formula & symmetry & case & method & remark & result \\
\hline
CsHNaP & P3m1 & Ge substitutional on P (Ge$_{P}$), 16.7% Ge & TM & - & net spin magnetic moment per cell 1 Bohr magnetons; largest local spin magnetic moment μ$_{spin}$ 0.288 Bohr magnetons \\
F$_5$Rb$_2$Ti (010) & Immm & 6.3 Å film & PBEsol+DMFT & - & largest long-lived d-shell local moment in the paramagnetic state 0.977 Bohr magnetons; largest instantaneous d-shell magnetic moment 1.204 Bohr magnetons \\
Cd$_4$FeOSe$_2$Te$_2$ & C2 & - & r2SCAN & - & ρ 5.792 g/cm³; average distance from each atom to its closest neighbor 2.368 Å; unit-cell parameter a 13.29 Å; cell length b 6.030 Å; c 9.418 Å; β (conventional cell) 134.8 ° \\
Fe$_3$Mg$_2$P & R$\bar{3}$m & Zn substitutional on Fe (Zn$_{Fe}$), 1 in 12 & HSE06 & not the ground state; doubtful & substitution energy E$_{sub}$ -0.79 eV \\
Ge$_2$La$_6$STe$_3$ & P$\bar{1}$ & neutral La self-interstitial (La$_{i}$), 36-atom cell, from the pure elements & HSE06 & doubtful: it includes the strain energy of another functional's geometry & E$_f$ 3.65 eV \\
CuGePS (11$\bar{2}$0) & R3m & 9.3 Å film & SOGGA & - & valence band maximum below the vacuum level 4.93 eV \\
Ru$_2$Si$_2$Zr & - & film, in (100) orientation,, about 8 Å thick (on the ordered crystal's own axes), with Co for the outermost Ru & PBEsol & - & average distance from each atom to its closest neighbor 2.365 Å; thickness between the outermost atoms 6.128 Å; substituent–host NN distance in the slab 2.208 Å \\
zinc-blende AlP & F-43m & V substituting for Al, 1 in 27 & SCAN+rVV10 & doubtful: it includes the strain energy of another functional's geometry & substitution energy E$_{sub}$ 1.28 eV \\
Ba4PdCuZn2 & P-6m2 & (11-20) surface, 4.5 Å film & HSE06 & - & calculated energy gap 0.00 eV \\
Ga$_2$Ir$_2$Ta$_2$Zr (10$\bar{1}$1) & R$\bar{3}$m & 7.4 Å film & r2SCAN & - & surface energy 2.30 J m⁻² \\
Ag3Cu2InSn2 & Pm & Au substituting for Ag (next to 2 Ag, 4 Cu, 2 In and 3 Sn), 1 in 12 & optB88-vdW & doubtful: it includes the strain energy of another functional's geometry & substitution energy E$_{sub}$ -0.21 eV \\
Ag2CuSnS4 & I-4 & In substituting for Sn, 1 in 4 & r2SCAN & - & unit-cell parameter a 5.696 Å; c 10.92 Å; mean distance between the dopant and its 4 nearest neighbours 2.471 Å; atomic volume change ΔΩ/Ω$_0$ -0.154 % \\
InMg$_2$Rh$_3$ (010) & Cmmm & 13.2 Å film & BEEF-vdW & - & average DOS within approximately ±0.2 eV of the Fermi level 0.528 states/eV per atom \\
S$_3$SbSc & P2$_1$/m & two-dimensional crystal, 2 layers & PET-OMat-S+D3(BJ) (machine-learned potential) & - & energy of cleavage 0.33 J m⁻² \\
BeZn3S2Se2 & Cmm2 & - & evGW0@PBEsol & - & calculated widest gap in the density of states around E$_F$ 3.275 eV; calculated energy gap between occupied and unoccupied states 3.275 eV \\
AlIn$_2$N$_4$Sc & P2/m & neutral missing In atom (v$_{In}$) (site 1 of 2), 32-atom cell & r2SCAN & - & mean radial shift ⟨Δr⟩ of the defect's first neighbours (negative if inward) 0.162 Å; largest displacement of a host atom 0.180 Å \\